Calculated properties

Mn₆Nb₇ (space group R3̄m) by PET-OMat-S (machine-learned potential) => bulk modulus K 172 GPa
ordered Na₀.₅Li₀.₅AuBr₂ (space group P2/m) by vdW-DF2 => theoretical E_g 2.52 eV
ordered TiMoS₃.₅Te₀.₅ (space group P3m1), substitutional In impurity at the Ti site (In_Ti) (3-fold site), sublattice concentration 1/8 by r²SCAN+D3(BJ) => lattice parameter along the a axis 3.274 angstrom, length of lattice vector c 25.15 angstrom, average nearest-neighbor distance at the 3-coordinate dopant site 2.465 angstrom, volume change per atom 1.256 %
Ni₂Se₃ (space group R3̄c), neutral vacancy on the Se sublattice (V_Se), 30-atom host supercell by DFT-HSE06 => near-Fermi-level density of states (DOS, window half-width ≈ 0.4 eV) 0.420 states/eV per atom
ScIrPtZn (space group F-43m) by DFT-r2SCAN => average volume per atom 15.4 A^3/atom
MgSr₂S₂I₂ (space group I4/mmm) by DFT-HSE06 => D_calc 4.158 g/cm³, average distance from each atom to its closest neighbor 2.834 angstrom, lattice parameter along the a axis 4.916 angstrom, length of lattice vector c 17.11 angstrom, average distance from Sr to its 4 nearest neighbors 3.081 angstrom
ordered Cd₀.₇₅Zn₀.₂₅Se₀.₂₅Te₀.₇₅ (space group Pm), neutral vacancy on the Cd sublattice (V_Cd) (next to 1 Se and 3 Te), 32-atom host supercell by DFT-HSE06 => theoretical largest energy gap near the Fermi level 1.472 eV, theoretical gap between the highest occupied and lowest unoccupied levels 0.000 eV
Ni₂SrSi₂ (space group I4/mmm) by LDA (VWN) => near-Fermi-level density of states (DOS, window half-width ≈ 0.4 eV) 0.605 states/eV per atom
GaSc₄N₃ (space group P6₃/mmc), substitutional S impurity at the N site (S_N) (site 1 of 2), 16.7% S doping by DFT-HSE06 => near-Fermi-level density of states (DOS, window half-width ≈ 0.4 eV) 0.242 states/eV per atom
CoFeSi (space group Pnma), substitutional Ga impurity at the Si site (Ga_Si), 12.5% Ga doping by HISS => near-Fermi-level density of states (DOS, window half-width ≈ 0.4 eV) 0.150 states/eV per atom, spin polarization P close to the Fermi level 29.31 %, cell spin magnetic moment 33 μB, largest local magnetic moment (spin contribution) 3.146 μB
In₇P₄As₃ (space group R3m), substitutional Sn impurity at the In site (Sn_In) (site 1 of 7), sublattice concentration 1/21 by r²SCAN+D3(BJ)-ATM => theoretical largest energy gap near the Fermi level 0.343 eV, theoretical gap between the highest occupied and lowest unoccupied levels 0.000 eV
TiZrHfS₆ (space group P3m1), substitutional Sb impurity at the S site (Sb_S) (site 6 of 6), sublattice concentration 1/24 by rVV10 (remark: doubtful: the moment doesn't fit the electron count, so bands are partly filled on this k-mesh) => theoretical largest energy gap near the Fermi level 0.222 eV, theoretical gap between the highest occupied and lowest unoccupied levels 0.000 eV
FeTaB₄ (space group P6/mmm) by PBEsol+SOC => near-Fermi-level density of states (DOS, window half-width ≈ 0.2 eV) 0.395 states/eV per atom
Sn₂CdS₃ (space group Imm2), neutral vacancy on the Cd sublattice (V_Cd), 30 atoms per supercell, pure elements as reference by DFT (LDA) (remark: doubtful: it includes the strain energy of another functional's geometry) => formation energy 1.72 eV
AlGa₂Ru₃ (100) (space group Cmmm), 6.3 Å thick film by PET-OMAD-S (machine-learned potential) => specific surface energy 1.95 J/m^2
Ga₂Mg₅Ca (space group Immm) by DFT-r2SCAN => near-Fermi-level density of states (DOS, window half-width ≈ 0.4 eV) 0.350 states/eV per atom